Simulation summary

[DFT (r2SCAN)] Mg3ZrRh4 [R-3m]: permittivity at 633 nm (ε1) = -3.8, permittivity at 633 nm (ε2) = 16
[DFT (r2SCAN)] Ga6RhY [P4/mmm]: permittivity at 633 nm (ε1) = -0.88, permittivity at 633 nm (ε2) = 25
[DFT (r2SCAN)] Heusler InAu2Yb: permittivity at 633 nm (ε1) = -21, permittivity at 633 nm (ε2) = 10
[r2SCAN+rVV10] LaCaN [P3m1]: permittivity at 633 nm (ε1) = -0.05, permittivity at 633 nm (ε2) = 5.6
[DFT (r2SCAN)] In6Mg7 [R-3m]: permittivity at 633 nm (ε1) = -32, permittivity at 633 nm (ε2) = 13
[DFT (r2SCAN)] Ga3PdCa3 [C2/m]: permittivity at 633 nm (ε1) = -7.6, permittivity at 633 nm (ε2) = 14
[DFT (r2SCAN)] Al3CuPd2Sc3 [P-62m]: permittivity at 633 nm (ε1) = -3.0, permittivity at 633 nm (ε2) = 25
[DFT (r2SCAN)] Ag4ScY [P4/mmm]: permittivity at 633 nm (ε1) = 1.7, permittivity at 633 nm (ε2) = 18
[DFT (r2SCAN)] GaMg4Ba2Si3 [P-4m2]: permittivity at 633 nm (ε1) = 8.4, permittivity at 633 nm (ε2) = 11
[DFT (r2SCAN)] Zn4Sr2Ba [Immm]: permittivity at 633 nm (ε1) = -11, permittivity at 633 nm (ε2) = 8.3
[DFT (r2SCAN)] Al3PtSc2 [P6_3/mmc]: permittivity at 633 nm (ε1) = 0.12, permittivity at 633 nm (ε2) = 21
[DFT (r2SCAN)] Mg2PdGa2 [C2/m]: permittivity at 633 nm (ε1) = -11, permittivity at 633 nm (ε2) = 15
[DFT (r2SCAN)] Al12Ni [Im-3]: permittivity at 633 nm (ε1) = -42, permittivity at 633 nm (ε2) = 33
[DFT (r2SCAN)] In3Sr3Ba [R-3m]: permittivity at 633 nm (ε1) = -1.5, permittivity at 633 nm (ε2) = 7.7
[DFT (r2SCAN)] AlGa3Ir2Sc2 [Cm]: permittivity at 633 nm (ε1) = -2.8, permittivity at 633 nm (ε2) = 16
[DFT (r2SCAN)] Ga6Au12Ba [R-3m]: permittivity at 633 nm (ε1) = -17, permittivity at 633 nm (ε2) = 16
[DFT (r2SCAN)] Sc2PdSi [Amm2]: permittivity at 633 nm (ε1) = 0.66, permittivity at 633 nm (ε2) = 17
[DFT (r2SCAN)] Al6Pd [Cmcm]: permittivity at 633 nm (ε1) = -32, permittivity at 633 nm (ε2) = 29
[DFT (r2SCAN)] IrCr2V8 [C2/m]: permittivity at 633 nm (ε1) = -0.07, permittivity at 633 nm (ε2) = 30
[DFT (r2SCAN)] Pd4B [I4_1/amd]: permittivity at 633 nm (ε1) = -8.3, permittivity at 633 nm (ε2) = 20
[DFT (r2SCAN)] Al4Au3AgY2 [P-4m2]: permittivity at 633 nm (ε1) = -5.5, permittivity at 633 nm (ε2) = 11
[DFT (r2SCAN)] Zn7Ni5Sr [Imm2]: permittivity at 633 nm (ε1) = -6.6, permittivity at 633 nm (ε2) = 18
[DFT (r2SCAN)] AlRh4 [I4/m]: permittivity at 633 nm (ε1) = -21, permittivity at 633 nm (ε2) = 37
[DFT (r2SCAN)] Pr2CBr [P6_3/mmc]: permittivity at 633 nm (ε1) = 7.9, permittivity at 633 nm (ε2) = 5.0